cubic diamond (C), point defect La_C / HSE06 / distance from the La atom to its nearest neighbour, C (charge +2): 1.90 Å / displacement of the La atom from the lattice site (charge +2): 0.31 Å / distance from the La atom to its nearest neighbour, C (charge +1): 1.88 Å / displacement of the La atom from the lattice site (charge +1): 0.34 Å / distance from the La atom to its nearest neighbour, C (charge 0): 1.95 Å / displacement of the La atom from the lattice site (charge 0): 0.22 Å
4H-SiC (space group P63mc), La on Si's site, on the 2a site with 4 C neighbours at a mean 1.88 Å / r²SCAN / distance from the La atom to its nearest neighbour, C (charge +2): 2.27 Å / displacement of the La atom from the lattice site (charge +2): 0.09 Å / distance from the La atom to its nearest neighbour, C (charge 0): 2.29 Å / displacement of the La atom from the lattice site (charge 0): 0.19 Å / distance from the La atom to its nearest neighbour, C (charge -1): 2.31 Å / displacement of the La atom from the lattice site (charge -1): 0.01 Å